Computed values

Q: What does r2SCAN give for TlAgHgF6 (#102)?
A: The absorption cross section per particle volume (C_abs/V) for a small sphere immersed in water, 400 to 700 nm is 4.0 μm²/μm³ and the absorption cross section per particle volume (C_abs/V) for a small sphere immersed in water, 700 to 1350 nm is 2.0 μm²/μm³.